First-principles data

| compound | symmetry | system | method | N(E) within ~0.4 eV of E_F [states/eV per atom] |
|---|---|---|---|---|
| V6SiC3 | P2_1/m, #11 | bismuth replacing silicon, site fraction 1/4 | HSE06 | 0.467 |